1. N on O's site near the interface of amorphous Al2O3 on bixbyite In2O3(001), 0.1 Å into the bixbyite In2O3 from interface 1: TASK (remark: one site in one model; shallow levels aren't counted; includes a wider rearrangement of the stack) lowest-energy charge state when the Fermi level lies at the valence band edge of bixbyite In₂O₃ 3 e, stable charge state with the Fermi level at the conduction band minimum of bixbyite In₂O₃ -1 e